[r²SCAN] amorphous InGaZnO4 (cooled at 270 K/ps), O atom (bonded to 2 In and 1 Ga; 2.74 Å from the defect) at an O vacancy holding one H (charge -1; as H on metal; the missing O was bonded to 2 In and 1 Ga; nearest metals In at 1.8 Å, Ga at 2.1 Å, In at 2.4 Å, In at 3.5 Å and Ga at 3.5 Å) (remark: such values missed their lab check; a learned potential made the glass; it may ionize in a larger cell; metals trap two of the electrons, and in HSE06 such forms are almost never as stable as charge +1): ¹⁷O C_Q = 3.30 MHz, EFG tensor asymmetry = 0.52